a mean-field microkinetic model on RPBE//rev-vdW-DF2 (worse than guessing on published processes) gives thermal ALD of Ir on Ir(100) using IrF6 and Si2H6 (doses: 10 Pa for 2 s then 100 Pa for 10 s, with 5 s purges) (remark: this model missed its lab check; some by-products' volatility is assumed; etching; that may be false, as this functional puts deposition too far uphill; etching may be this functional's error) a net Ir growth per cycle (300 °C) of -3.4 atoms/nm² and a net Ir growth per cycle (400 °C) of -5.3 atoms/nm².